{"formula": "HfTe2 (hafnium ditelluride)", "sg": "P6_3mc", "xc": "rev-vdW-DF2", "volume [Å³ per atom]": 31.4}
{"formula": "PbSe2 (lead diselenide)", "sg": "I4/mcm", "case": "at 0.5 GPa", "xc": "LAK", "volume [Å³ per atom]": 28.7}
{"formula": "InBiO4 (indium bismuth oxide)", "sg": "Cmmm", "xc": "DFT-LDA", "volume [Å³ per atom]": 13.1}
{"formula": "ZnSnO3 (zinc metastannate)", "sg": "Amm2", "xc": "revTPSS", "volume [Å³ per atom]": 16.9}